Within RPBE on rescaled r2SCAN geometries, cleavage fracture on a (101̄0) plane decorated with Al_Ta substitutional defects in TaN (space group P6̄m2) (WC structure type, 2.95 Al/nm² = 1 per 4 primitive 2D cells, no net cell charge, interplanar spacing at the cut 1.70 Å, terminations N and Ta on the two faces) (remark: not checked against measurements; may be of another magnetic state; the clean faces are a reconstruction, which may need heat to form) is found to have a change in the relaxed work of separation per Al atom (its segregation energy from the crystal to the new surface, negative if it embrittles) of -1.07 eV, a relative change in the relaxed work of separation (from the pure crystal's) of -17.1 % and a relaxed work of separation (both faces together) of 2.42 J/m².